First-principles data

At the HSE06+D3(BJ) level, a nanosheet of Ge5SiP6 shows an ionization potential (IP) of 6.06 eV.
At the LDA level, a nanosheet of bismuth sulfide shows an ionization potential (IP) of 6.50 eV.